Calculated properties

r2SCAN run on amorphous In-Ga-Zn oxide (In:Ga:Zn = 1:3:2), O atom (bonded to 1 In and 2 Ga; 2.81 Å from the defect) at interstitial H (charge -1; as a hydroxyl; nearest metals Ga at 2.4 Å, Zn at 2.5 Å, In at 3.1 Å, Ga at 3.4 Å and Zn at 3.7 Å) (remark: not checked against measurements; a learned potential made the glass; it may ionize in a larger cell; metals trap two of the electrons, and in HSE06 such forms are almost never as stable as charge +1; without the cell's charged background, about 0.2 eV higher per unit of positive charge; with the core hole its sign may differ) finished: initial-state contribution to the O 1s binding energy shift from the average over O atoms in the defect-free film = 0.18 eV, initial-state contribution to the O 1s binding energy shift, referenced to the same atom with no defect present = 0.13 eV